PBEsol+DMFT gives the point defect W_Ni in fcc nickel (12.5% W) a largest screened d-shell local moment in the paramagnetic phase of 0.454 Bohr magnetons and a largest unscreened (instantaneous) d-shell local moment of 1.036 Bohr magnetons.